Simulation summary

Ba3TiSn2O9 [P-3m1] by r²SCAN → calculated electronic band gap 3.30 eV
KLuSe2 [P-3m1, no. 164], biaxial ε∥ = -2%, (10-10) plane by PBEsol → static relative permittivity 12.4
CoPtF6 [R-3, no. 148] by HSE06 (remark: without LO-TO splitting) → top zone-centre optical mode 629 cm-1
LiRhS2 [P-3m1, no. 164] by PBEsol (remark: without LO-TO splitting) → top zone-centre optical mode 331 cm-1
MgTiAuAg [F-43m, no. 216] by rVV10 → wavenumber of the lowest-lying optical phonon at the Brillouin zone centre (negative if imaginary) 87.41 cm-1
IrAsTe [Pca2_1, no. 29] by LDA → calculated minimum direct band gap 1.268 eV
Zr2VC2N [P-3m1, no. 164] by PET-OMAD-S (machine-learned potential) → stiffness matrix element C44 193.3 GPa, Poisson's ratio νH in the Hill approximation 0.226, longitudinal sound speed in the polycrystalline material 8.362 km s⁻¹, transverse elastic wave velocity in the polycrystal 4.974 km s⁻¹, Debye temperature (elastic) 736.7 K
V2NAs [P63/mmc] by PBEsol → intrinsic resistivity at 300 K 35.8 μΩ-cm
V4MgC2Sb [P-6m2, no. 187] by PBEsol (remark: without LO-TO splitting) → top zone-centre optical mode 696 cm-1
Zr2AuAl3 [R-3m, no. 166] by r2SCAN+SOC → E_form -0.71 eV/atom
NaRhSSe [R3m] by r²SCAN → direction-averaged hole mass mh (harmonic mean) 1.524 m_e
BaCaCuIn [R3m, no. 160] by PBEsol → calculated electronic band gap 0.00 eV
SnZrCl6 [R-3, no. 148], in the unit cell of SnZrBr6 by HSE06 → calculated minimum direct band gap 3.577 eV
Sn2NbTe2 [I4/mmm] by vdW-DF2 → wavenumber of the lowest-lying optical phonon at the Brillouin zone centre (negative if imaginary) 38.36 cm-1
BaNbNO2 [P4mm, no. 99] by HSE06 → calculated electronic band gap 2.88 eV [experiment: BaNbNO2 (Pm-3m): optical gap = 1.82 eV (powder, 298 K, absorption onset, UV-Vis reflectance)]
Sr2CN2F2 [P-3m1], +1% uniaxial strain along [1-100], other dimensions held by PBEsol (remark: without LO-TO splitting) → top zone-centre optical mode 2094 cm-1